First-principles data

Crystal, Space group, System, Functional, Remark, Result
O-deficient site (V_O) with added N close to the a-La₂O₃/a-HfO₂ interface, -, 0.5 Å into the amorphous HfO2 from interface 1, HSE06, one site in one model, "integrated spin density in charge state +4 1 μB; nearest-neighbor distance of the N atom, to O, charge state +4 1.309 angstrom; IAO-based partial atomic charge on N at total charge +4 0.12 e; largest Hirshfeld atomic magnetic moment, on N, in charge state +4 0.51 μB"
amorphous indium gallium zinc oxide with an atomic ratio of In:Ga:Zn = 1:3:6, -, "Zn atom (neighbours O at 1.98, 2.03, 2.13 and 2.39 Å; H at 1.69 Å; nearest metal Zn at 2.84 Å; 1.69 Å from the defect) at interstitial H (charge -1; as H on metal; nearest metals Zn at 1.7 Å, Zn at 1.9 Å, Zn at 2.0 Å, Zn at 3.1 Å and Zn at 3.4 Å)", HSE06 ΔSCF on r2SCAN geometries, "not checked against measurements; a learned potential made the glass; usually not the lowest form at this charge; includes a lasting rearrangement of the glass; without the cell's charged background, about 0.2 eV higher per unit of positive charge", Zn 2p core-level shift (CLS) from the mean Zn binding energy in the pristine film 0.38 eV
"free-standing ZrO₂ slab (parent phase: polar orthorhombic Pca21, orientation: (001), cation layers: 6)", -, "polar axis c, 1×2 cell, with 2 × (OH⁻ added on the positive face and H⁺ added on the negative face), doped with 1 Ce for Zr per 53 Å² cell, dopants in the outermost cation layer at the polarization's positive face", r2SCAN+rVV10, not checked against measurements, "Ce incorporation energy per Ce (fluorite CeO₂ in, monoclinic ZrO₂ out) -0.188 eV per Ce"
amorphous Ga-Zn-O with Ga:Zn = 5:1, -, "O atom (bonded to 3 Ga; 3.08 Å from the defect) at an O vacancy (charge 0; the missing O was bonded to 3 Ga; nearest metals Ga at 1.5 Å, Ga at 1.5 Å, Ga at 2.4 Å, Ga at 2.9 Å and Ga at 3.3 Å)", HSE06 on r2SCAN geometries, such values missed their lab check; a learned potential made the glass, ¹⁷O QCC (C_Q) 5.16 MHz
"Sb/MgO(100) (single adatom, bare surface)", -, -, PBEsol, not checked against measurements, "adatom adsorption energy, E_ads = E(slab+atom) − E(slab) − E(atom) -0.763 eV"
wurtzite BeO, P6₃mc, "magnesium–vacancy pair moving on the beryllium sublattice, path: the lowest for long-range travel within one plane, charge -2", HSE06, not checked against measurements, migration barrier 1.73 eV
gas-phase dissociation PdH(hfac)⁻ → PdH + hfac⁻, -, hfac: hexafluoroacetylacetonato, ωB97M-V//ωB97X-D3(BJ), not checked against measurements, dissociation energy at 0 K 1.29 eV
clean monoclinic ZrO₂(1̄11) slab, -, "I atom (in I3Ti; bonded to Ti, and to 2 Zr of the surface) of reacted TiI4 (split into I3Ti (on O and Zr) and I (on Zr)), coverage 0.75 per nm²", HSE06 ΔSCF on r2SCAN+rVV10 geometries, not checked against measurements; other products may be lower, core-level I 3d5/2 binding-energy shift (relative to I bonded to Ti in gaseous titanium tetraiodide) -1.58 eV
TaB₂, P6/mmm, "sodium diffusion by exchange with a vacancy, on Ta's site, paired with a vacancy of Ta", RPBE on r2SCAN geometries, the same calculation in r2SCAN missed its lab check; a structure wasn't relaxed in its final electronic state, activation energy for diffusion with a frozen-in vacancy concentration 6.40 eV
one additional F atom incorporated in an amorphous TiN matrix, -, "mean over cells, without zero-point energy", r2SCAN, "not checked against measurements; the glass itself settled at a site, which makes this unsure; a most stable site has a host atom moved to another place, and a lower one may have been missed; a cell of the glass isn't fully settled; the settled glass's own saddles weren't calculated, which makes the barrier unsure; for H in metallic glasses such barriers are mostly above the measured ones; a learned potential made the glass", diffusion energy barrier 3.40 eV
reaction HI* → H* + I* on Si-terminated PtSi(011) (axes b < a < c) precovered with 6.3 I per nm², -, 1.58 nm² cell, optB88-vdW//rev-vdW-DF2, the same calculation in rev-vdW-DF2 missed its lab check on clean surfaces' barriers; the surface itself rearranges, forward activation barrier from the adsorbed reactant 0.94 eV; ETS − E(separately adsorbed products) 0.86 eV; saddle-point energy with respect to the gaseous reactant 0.63 eV
the aqueous cleavage of the Si-O bond of Si(OH)F2-OSiH3 (a cluster model of SiO2) by HF, -, "2 further explicit waters, etchant at 1 mol/L, associative path", ωB97M-V/C-PCM//B3LYP-D4, this method missed its lab check, "ΔGRC relative to isolated reactants (T = 25 °C) 22.4 kJ/mol; ΔG at 25 °C from the separated reactants to the first transition state (Si–F bond formation with hydrogen transfer) 47.9 kJ/mol; free energy of intermediate 1 (adduct) at 25 °C with respect to the separated reactants 33.4 kJ/mol; second-intermediate free energy referenced to the free reactants (adduct, 25 °C) 32.4 kJ/mol; Gibbs free energy of TS3 (Si-O bond cleavage) relative to the separated reactants at 25 °C 37.1 kJ/mol; ΔG of the product complex vs. separated reactants (25 °C) 35.9 kJ/mol"
"short-circuited ZrB₂/wz-Zn₀.₆₇Mg₀.₃₃O/ZrB₂ heterostructure (B-terminated electrodes, all layers (0001)-oriented)", -, "8 cation planes thick, ordered alloy with zigzag chains of the rarer cation, AlB2-type ZrB2 strained to fit the film, abrupt single-domain model, at the interface that the polarization points away from", r2SCAN+rVV10, not checked against measurements, "N_contacts/A for O(film)–B(electrode) 11.0 per nm²; shortest contact distance between film O and electrode B atoms 1.55 angstrom; avg. contact length, film O to electrode B 1.56 angstrom"
Pbcn Hf₀.₅Zr₀.₅O₂ (011) slab in vacuum (8 cation layers), -, "indexed on a 4.9 × 5.7 × 5.2 Å cell, Hf and Zr in alternate planes, with 3 H2O taken up on each face per 38 Å² cell", r2SCAN+rVV10, not checked against measurements; sensitive to the arrangement of H, mean bond distance of OH bridging 2 cations on the side with the higher vacuum level 2.17 angstrom; mean QTAIM charge of OH bonded to 2 cations at the surface with the higher vacuum energy level -0.70 e; mean bond distance of H₂O attached to 1 cation on the side with the higher vacuum level 2.33 angstrom; mean Bader charge on H₂O coordinated to 1 cation on the higher-vacuum-level side 0.00 e
N vacancy with added F near the Al₂O₃/Al₀.₂₅Ga₀.₇₅N(0001) interface, -, "4.0 Å into the Al0.25Ga0.75N from interface 1, the Ga face, (0001), of Al0.25Ga0.75N against Al2O3", TASK, one site in one model; the same calculation in HSE06 missed its lab check, "E(+2/0) − EV, with EV of Al₀.₂₅Ga₀.₇₅N 2.25 eV"
gas-phase formation of VHCl₃ and SiHCl₃ from VCl₄ and SiH₂Cl₂ via ligand exchange, -, -, transition-state theory with Eckart tunneling on PBE0-D3(BJ)//ωB97X-D3(BJ), not checked against measurements, decadic logarithm of the reaction rate constant in cm³ per molecule per second at 100 °C in the high-pressure limit -26.7; decadic logarithm of the reaction rate constant in cm³ per molecule per second at 200 °C in the high-pressure limit -24.1; decadic logarithm of the reaction rate constant in cm³ per molecule per second at 300 °C in the high-pressure limit -22.4; decadic logarithm of the reaction rate constant in cm³ per molecule per second at 400 °C in the high-pressure limit -21.2
the reaction CH2CH(CH2)NH* → CH2CH(CH2)N* + H* on Al-terminated NiAl(100), -, -, r2SCAN+rVV10//rev-vdW-DF2, the same calculation in rev-vdW-DF2 missed its lab check, forward activation barrier from the adsorbed reactant 1.91 eV
lone Na adatom on Cl/Si(111) with every first-layer Si atom bearing one Cl, -, -, HSE06+D3(BJ)//r2SCAN+rVV10, the same calculation in r2SCAN+rVV10 missed its lab check on metal adatoms; the program warned about an electronic state; may depend on the cell and k-mesh, "adatom adsorption energy, E_ads = E(slab+atom) − E(slab) − E(atom) -2.031 eV"
Ir(hfac)(CO)2 adsorbed on Ir(111) precovered with 11.2 Al per nm², -, "1.61 nm² cell, hfac: hexafluoroacetylacetonate", r2SCAN+rVV10//rev-vdW-DF2, the same calculation in rev-vdW-DF2 missed its lab check on clean surfaces; the surface itself rearranges; it may split as it lands; the search may have missed a lower arrangement of the layer; it binds differently on the clean surface, adsorption energy relative to that on the clean surface (positive = destabilized) -2.88 eV
Si₄O₅N₂ layer on the (001) surface of silicon, -, N atom (bonded to 3 Si at 1.72 to 1.76 Å; 3.4 Å from the defect's centre; 3.9 Å into the amorphous Si4O5N2 from the interface) at an N dangling bond (backed by two Si) with added F (charge 0; 3.7 Å into the amorphous Si4O5N2 from the interface) in a stack, HSE06, one small model of the interface, ground-state IAO charge of N -1.13 e
α-cristobalite SiO₂(101) slab with 4.9 single Si–OH groups per square nanometer of surface, -, "reaction B-O-H* + SiCl4 → B-O-SiCl3* + HCl (next cycle's ligand exchange; following O-H* + BCl3 → O-BCl2* + HCl and then O-BCl2* + H2O → O-BCl(OH)* + HCl and then O-BCl(OH)* + H2O → O-B(OH)2* + HCl; the grafted B is bonded to one O of the surface), 1.63 nm² cell", rev-vdW-DF2//r2SCAN+rVV10, not checked against measurements, "binding energy of the reactant to the surface (negative if bound) -0.41 eV; reaction energy with reactants and products at infinite separation -0.06 eV; reaction energy from separated reactants to separated products at the most favorable site found -0.19 eV; ΔE (separated reactants → adsorbed products, before desorption) -0.47 eV; desorption energy of the gaseous byproduct 0.41 eV"
amorphous In-Ga-Zn oxide (In:Ga:Zn = 3:2:1), -, "O atom (bonded to 2 In and 1 Zn; to 3 In and 1 Zn without the defect; 3.96 Å from the defect) at an O vacancy holding one H (charge -1; as H on metal; the missing O was bonded to 2 In and 1 Ga; nearest metals Ga at 1.9 Å, In at 2.3 Å, In at 2.3 Å, In at 3.3 Å and In at 3.5 Å)", r2SCAN, "not checked against measurements; a learned potential made the glass; it may ionize in a larger cell; metals trap two of the electrons, and in HSE06 such forms are almost never as stable as charge +1; without the cell's charged background, about 0.2 eV higher per unit of positive charge; with the core hole its sign may differ", "O 1s BE shift (initial state only) vs. mean O BE of the defect-free film -0.25 eV; ΔEB(O 1s, initial state) with respect to the same site in the defect-free cell -0.37 eV"
gas-phase formation of RuO(C₂H₅)F₃ and Al(C₂H₅)₂F from RuOF₄ and Al(C₂H₅)₃ via ligand exchange, -, -, transition-state theory with Eckart tunneling on PBE0-D3(BJ)//ωB97X-D3(BJ) (ωB97X-V for some structures), "not checked against measurements; overstated, as the saddle lies below the reactants", decadic logarithm of the reaction rate constant in cm³ per molecule per second at 100 °C in the high-pressure limit -9.6; decadic logarithm of the reaction rate constant in cm³ per molecule per second at 200 °C in the high-pressure limit -10.2; decadic logarithm of the reaction rate constant in cm³ per molecule per second at 300 °C in the high-pressure limit -10.9; decadic logarithm of the reaction rate constant in cm³ per molecule per second at 400 °C in the high-pressure limit -11.5
2H-WS₂, P6₃/mmc, "carbon substitutional on sulfur (CS), net spin 1 μB at charge -1 and 0 μB at charge -2", DD-r2SCAN, an unsure charge correction, ΔQ (-1/-2) 1.42 amu^½ Å; largest atomic displacement between the -1 and -2 charge states 0.05 angstrom